Simulation summary

| Compound | System | Functional | Remark | Core-level In 3d5/2 binding-energy shift (relative to the substrate's own line) [eV] | Initial-state part of the In 3d5/2 shift (relative to the substrate's own line) [eV] | Final-state (screening) part of the In 3d5/2 shift (relative to the substrate's own line) [eV] |
|---|---|---|---|---|---|---|
| In2O3(111) (bixbyite, clean surface) | surface In atom (bonded to 5 O, and to Cl of the adsorbate; 1.3 Å below the adsorbate-free surface's top heavy atom) beside intact adsorbed MoO2Cl2, surface coverage 0.56 nm⁻² | r2SCAN ΔSCF on r2SCAN+rVV10 geometries | its lab check passed, but had no case like this; at best metastable, as a reacted form is lower | 0.53 | 0.50 | 0.03 |